Calculated properties

[r2SCAN] La2BiCuS5(001) slab in Pnma, top layer Cu, then S, from the bulk band edges: VBM depth below vacuum = 5.14 eV
[HSE06] LuBiO3(111) slab in C2/c, top layer a half layer of O, then Bi, from the bulk band edges: VBM depth below vacuum = 6.17 eV
[HSE06] Sr2HfGeO6(001) slab in P4/mmm, top layer HfO2, then SrO, from the bulk band edges: VBM depth below vacuum = 6.01 eV
[HSE06] ordered CuIn0.5Al0.5S2(110) slab in I-4, top layer S, then CuAl, from the bulk band edges: VBM depth below vacuum = 6.22 eV
[r2SCAN] Cs2HfF6 (caesium hexafluorohafnate) in P-3m1, (0001) surface, top layer Cs, then 3 F, from the bulk band edges: VBM depth below vacuum = 8.28 eV
[r2SCAN] Pb5Zr2Ti3O15 in Pmm2, (010) surface, ending in half a plane of PbO over ZrO2, PbO and TiO2, from the bulk band edges: VBM depth below vacuum = 5.70 eV
[HSE06] LiSCN (lithium rhodanide) in Pnma, (111) surface, top layer S (out of LiS), then LiN, S, C, C and LiN, from the bulk band edges: VBM depth below vacuum = 6.50 eV
[HSE06] AgCuGa2Se4(101) slab in I-4, top layer Ag, then Se and Cu, from the bulk band edges: VBM depth below vacuum = 5.60 eV
[r2SCAN+U] BiMnO(AsO4) in P-1, (001) surface, top layer a half layer of O, then Mn, from the bulk band edges: VBM depth below vacuum = 6.09 eV
[r2SCAN] FeRuO4(001) slab in P2_1/c, top layer 2 O, then FeRu, from the bulk band edges: VBM depth below vacuum = 6.15 eV
[HSE06] MgB2O4 (magnesium metaborate) in C2/c, (40-1) surface, top layer O, then BO, from the bulk band edges: VBM depth below vacuum = 8.65 eV
[r2SCAN] SrLa2IrO6(010) slab in P2_1/c, top layer O, then O and LaO, from the bulk band edges: VBM depth below vacuum = 3.51 eV
[r2SCAN+rVV10] Ti2Se9 in P-1, (01-1) surface, ending in 3 Se over Se, from the bulk band edges: VBM depth below vacuum = 5.50 eV
[r2SCAN] CuAlTeS(010) slab in Cc, top layer Cu, then TeS, from the bulk band edges: VBM depth below vacuum = 5.34 eV
[HSE06] ordered In0.5Al0.5P(112) slab in P-4m2, top layer P, then InAl, from the bulk band edges: VBM depth below vacuum = 5.81 eV
[r2SCAN] Bi2Cu2O2TeSe(101) slab in P4mm, top layer Se, then Cu, from the bulk band edges: VBM depth below vacuum = 4.82 eV